PtO* + * → Pt* + O* on Pt(111), with * a surface site / rev-vdW-DF2 (remark: this method missed its lab check; the barrier may be far too high, as the path may not begin at the reactant's lowest pose) / forward activation barrier from the adsorbed reactant 0.83 eV
Ge-doped rutile TiO₂ (1 Ge replacing Ti in 8 formula units), stress-free, space group C2/m / DD-PBE0 on r²SCAN+rVV10 geometries (remark: not checked against measurements) / calculated bandgap energy 3.13 eV
adsorbed IrF₅ on Al/Ir-terminated IrAl(110) / detailed balance with unit sticking on rev-vdW-DF2 (remark: this method missed its lab check on binding energies; some starts fell apart, so it may be short-lived) / log₁₀ of the desorption rate coefficient in s⁻¹ at 200 °C -43.8 / log₁₀ of the desorption rate coefficient in s⁻¹ at 300 °C -32.8 / log₁₀ of the desorption rate coefficient in s⁻¹ at 400 °C -25.2
fluorite-type CoSi2 (space group Fm-3m), Ta on Co's site / DFT (PBEsol) (remark: not checked against measurements) / ΔEf at a hydrostatic volume change ΔV/V0 = -1.5% 231 meV / ΔEf at a hydrostatic volume change ΔV/V0 = +1.5% -225 meV / change in defect formation energy at -2% biaxial strain in the (001) plane, most favorable orientation -24 meV / change in defect formation energy at +2% biaxial strain in the (001) plane, most favorable orientation -721 meV / ΔE_form (-1% strain, uniaxial stress ∥ [100], most stable orientation) -125 meV / ΔE_form (+1% strain, uniaxial stress ∥ [100], most stable orientation) -115 meV
pristine W(110), inhibitor layer of butanal (bound by butanal → C4H7O* + ½ H2), 1.48 nm² cell / r²SCAN+rVV10 (remark: this method missed its lab check on layers' densities and losses) / saturation density of molecules, until sites are exhausted or further molecules bind over 2.0 eV more weakly than the first 4.0 molecules per nm²
SnF₄ on α-cristobalite SiO₂(101) with 4.9 single silanols per nm², coverage 0.61 per nm², intact / RPBE-D3//r²SCAN+rVV10 (remark: the same calculation in r2SCAN+rVV10 missed its lab check) / binding energy to the surface (negative if bound) -0.89 eV
the reaction CH3C(CH2)CH3* → CH3CCH3* + CH2* on Si-terminated tetragonal WSi2(112) / r²SCAN+rVV10//rev-vdW-DF2 (remark: the same calculation in rev-vdW-DF2 missed its lab check) / forward activation barrier from the adsorbed reactant 1.69 eV / apparent activation barrier, referenced to the gas-phase reactant 0.26 eV
β-trisilicon tetranitride, (Hᵢ–Oᵢ) defect complex, net spin 1 μB at charge 0 and 0 μB at charge -1, in a metastable form at charge -1 / HSE06 + one-dimensional multiphonon theory (remark: one charge is never the lowest (negative U); from an extrapolated curve; near or past the s-wave limit, so it only shows fast capture; such values missed their lab check badly, and real capture can be far faster) / direct multiphonon hole capture cross-section at 300 K, charge state -1 5.6e-14 cm² / direct multiphonon hole capture cross-section at 150 K, charge state -1 1.2e-13 cm² / direct multiphonon hole capture cross-section at 450 K, charge state -1 3.5e-14 cm² / direct multiphonon hole capture coefficient at 300 K for the defect in charge state -1 6.5e-07 cm³/s / activation energy of the hole capture cross section near 300 K for charge state -1 -0.03 eV